Al3P2As [Imm2]; GGA-PBEsol (remark: doubtful); electron effective mass m* 0.31 mₑ
Bi3V3N8 [Pm]; GGA-PBE (remark: doubtful); electron effective mass m* 0.71 mₑ
cubic Cs3Sb; mBJ; electron effective mass m* 0.48 mₑ
InGa5Te6, sheet, in-plane strain: -2.4%, biaxial; GGA-PBEsol; electron effective mass m* 0.39 mₑ
ZrSiC2 [P63mc]; GGA-PBE; electron effective mass m* 0.23 mₑ
ordered W0.5Mo0.5S0.25Se1.75 [P3m1]; r²SCAN (remark: doubtful); electron effective mass m* 0.66 mₑ
cubic perovskite BaTiO3; r²SCAN; electron effective mass m* 0.62 mₑ; vs expt.: BaTiO3 (P4mm): electron mass = 6.5 m_e (n-type)
Ga8TeSe7 [P3m1], -2.4% biaxial strain in the (0001) plane; r2SCAN+rVV10; electron effective mass m* 0.35 mₑ
rock-salt AgBr [Fm-3m], +1% biaxial strain in the (111) plane; GGA-PBEsol; electron effective mass m* 0.18 mₑ; vs expt.: unstrained AgBr (Fm-3m): electron mass = 0.289 m_e (polaron mass, cyclotron resonance)
SrCa2F6 [I4/mmm], -1% biaxial strain in the (001) plane; GGA-PBE; electron effective mass m* 0.57 mₑ
SiO2 [C2]; GGA-PBE; electron effective mass m* 1.76 mₑ; vs expt.: SiO2 (amorphous): electron mass = 0.5 m_e (film, tunnelling effective mass, thermally grown thin oxide, Fowler-Nordheim tunnelling)
Ga5AlP6 [P3m1], applied [0001]–[1-100] shear of +6.75%; GLLB-SC; electron effective mass m* 0.40 mₑ
Ba2YTaF12 [C222]; GGA-PBEsol (remark: doubtful); electron effective mass m* 6.67 mₑ
KPd2O3 [R-3m]; revTPSS (remark: doubtful); electron effective mass m* 2.73 mₑ
ordered AlTe0.25Se0.25S0.5 [P3m1]; r2SCAN+D3(BJ); electron effective mass m* 0.71 mₑ
smithsonite (ZnCO3); PW91; electron effective mass m* 0.72 mₑ